DFT results

Formula	Space group	Case	Functional	Remark	net spin moment [μ_B/atom]	experimental value
VRuAuZn	F-43m	-	BLYP	-	0.35	-
OsAlO$_{4}$	P2$_{1}$/c	-	rev-vdW-DF2	-	0.10	-
Cd$_{2}$Fe$_{3}$Si	R-3m	-	LDA	-	1.02	-
Zr$_{2}$Ta$_{2}$CoIrSi$_{4}$	C222	-	PBEsol+SOC	-	0.10	-
Fe$_{2}$MnCo$_{5}$Al$_{4}$	I4/mmm	-	BLYP	-	0.97	-
MnCo$_{2}$CuN	P4/mmm	-	LDA	-	0.83	-
copper metasilicate	Pmma	-3% [010] uniaxial strain	rev-vdW-DF2+U	not the ground state	0.20	-
Na$_{4}$IrO$_{4}$	C2/m	-	PBEsol	-	0.33	-
copper molybdate-III	-	ε$_{biax}$ = -4.5% in the (010) plane	r2SCAN	not the ground state; doubtful: two programs disagree under PBEsol	0.17	-
Co3Ni	Pm-3m	-	PBEsol	-	1.39	-
manganese gallium nitride	Pm-3m	-	BEEF-vdW	-	0.64	-
CoPt$_{4}$	I4/m	-	r2SCAN+SOC	-	0.65	-
AlB2-type MnB2	P6/mmm	+1.12% shear strain between [0001] and [11-20]	r2SCAN+rVV10	-	0.00	unstrained MnB2 (AlB2 type, P6/mmm): saturation moment per atom 0.0833 μB (bulk magnetic measurements)
MnFeTe2	P-4m2	-	BEEF-vdW	-	0.99	-
HfVSi$_{2}$O$_{7}$	C2	under 3 GPa	r2SCAN	-	0.27	-
TaMnTe$_{4}$	P2/m	-	vdW-DF-cx	-	0.62	-
Sn$_{2}$MoS$_{2}$Se$_{4}$	P-3m1	-	rVV10	doubtful: two programs disagree under rVV10	0.22	-
Fe$_{7}$Co	Im-3m	-	HSE06	-	2.72	-
Sc$_{3}$RuLi$_{2}$	P4/mmm	-	r2SCAN+rVV10	doubtful	0.16	-
AgFeSb	P4/nmm	-	r2SCAN-L	-	0.83	-
Co$_{2}$AlSi	Fm-3m	ε$_{biax}$ = +1.6% in the (110) plane	r2SCAN	-	0.32	-
Fe$_{5}$Ni	P4/mmm	-3% [001] uniaxial strain	PBEsol	not the ground state	2.02	-
NaLi$_{2}$MoF$_{6}$	R-3	+1.5% [0001] uniaxial strain	r2SCAN	-	0.30	-
L21 VRu$_{2}$Si	-	-	WC	not the ground state	0.22	-